First-principles data

At the DFT (r2SCAN) level, an O atom (bonded to 2 Ga and 1 Zn; 2.85 Å from the defect) at an O vacancy holding two H (charge 0; as two H on metals; the missing O was bonded to 3 Ga; nearest metals Ga at 1.7 Å, Ga at 1.9 Å, Ga at 2.0 Å, Ga at 3.2 Å and Zn at 3.2 Å) in a-GaZnO (Ga:Zn = 5:1) (remark: not checked against measurements; a learned potential made the glass; includes a lasting rearrangement of the glass; with the core hole its sign may differ) shows an initial-state O 1s core-level binding energy shift relative to the O average in the defect-free film of -0.39 eV and a change in the atom's initial-state O 1s binding energy on introducing the defect of -0.07 eV. According to DFT (r2SCAN), an O atom (bonded to 2 Ga and 1 Zn; 2.86 Å from the defect) at an O vacancy holding two H (charge 0; as two H on metals; the missing O was bonded to 1 Ga and 3 Zn; nearest metals Ga at 1.6 Å, Zn at 2.1 Å, Zn at 2.2 Å, Zn at 2.7 Å and Zn at 3.4 Å) in In-Ga-Zn oxide (amorphous, 1:3:6 metal atomic ratio) (remark: not checked against measurements; a learned potential made the glass; with the core hole its sign may differ) has an initial-state O 1s core-level binding energy shift relative to the O average in the defect-free film of -0.02 eV and a change in the atom's initial-state O 1s binding energy on introducing the defect of 0.13 eV.